Computed values

## substitutional B on Si sites at the (101) twin boundary in C54 TiSi₂, solute density 1.24 per nm², axis labels chosen so that a < b < c
RPBE results
remark: not checked against measurements
segregation energy from the same sort of site in bulk TiSi₂ (negative if bound) at the most stable site: -0.67 eV